First-principles data

AcTiAsO2 (Cmcm) was studied in DFT-r2SCAN, where its bulk modulus equals 123 GPa.

Hg₃AsS₄Br (#186) was studied in DFT-r2SCAN, where its bulk modulus equals 26 GPa.

ErRh₂B₂C (#139) was studied in DFT-r2SCAN, where its bulk modulus equals 218 GPa.

Ge₂Te₃ (#166) was studied in r2SCAN+rVV10, where its bulk modulus equals 34 GPa.

ZrNbIn2 (P4/mmm) was studied in DFT-r2SCAN, where its bulk modulus equals 117 GPa.

CaLaPd8B2 (P6/mmm) was studied in DFT-r2SCAN, where its bulk modulus equals 141 GPa.

Ag₄Au₅Ga (#2) was studied in DFT-r2SCAN, where its bulk modulus equals 124 GPa.

Within DFT-r2SCAN, LaInSn₂ (#123) is found to have a bulk modulus of 58 GPa.

Sr₂CaAsN (#123) was studied in r2SCAN+rVV10, where its bulk modulus equals 58 GPa.

SrLaGe₄ (#119) was studied in DFT-r2SCAN, where its bulk modulus equals 59 GPa.

Within r2SCAN+U, Ca₂AlTiO₅ (#9) is found to have a bulk modulus of 132 GPa.

Within DFT-r2SCAN, LaCo₂Ge₂ (#139) is found to have a bulk modulus of 105 GPa.